DFT results

* Ag2S3Te (space group Cc, monoclinic), free carriers (electrons): r2SCAN + SOC Seebeck coefficient (1e+18 cm⁻³ doping, 600 K) -652 μV K⁻¹, Seebeck coefficient (1e+19 cm⁻³ doping, 600 K) -454 μV K⁻¹, Seebeck coefficient (1e+20 cm⁻³ doping, 600 K) -261 μV K⁻¹, Seebeck coefficient (1e+21 cm⁻³ doping, 600 K) -91 μV K⁻¹
* copper zirconium telluride Cu2ZrTe3 (space group C2/m, monoclinic): r2SCAN+rVV10 D(EF) with spin-orbit interaction 0.03 per eV per atom
* beta-ErLiO2, free carriers (electrons): r2SCAN + SOC maximum PF/τ at 300 K 2.9 ×10¹⁰ W/(m K² s), maximum PF/τ at 600 K 7.9 ×10¹⁰ W/(m K² s), maximum PF/τ at 900 K 14 ×10¹⁰ W/(m K² s)
* lithium copper arsenide Li2CuAs (space group P63/mmc, hexagonal), free carriers (electrons): r2SCAN + SOC (remark: The undoped crystal's own electrons and holes change the coefficient by 10 μV/K or more up to 10²⁰ per cm³ at 300 K, up to 10²⁰ at 600 K and up to 10²¹ at 900 K, and the second set's often at heavier doping and lower temperature too. Those values, of which some even have their sign reversed, hang on the overlap, and on giving electrons and holes the same relaxation time. r2SCAN can close a real gap. HSE06 gives these bands no gap) maximum PF/τ at 300 K 1.2 ×10¹⁰ W/(m K² s), maximum PF/τ at 600 K 3.0 ×10¹⁰ W/(m K² s), maximum PF/τ at 900 K 3.6 ×10¹⁰ W/(m K² s)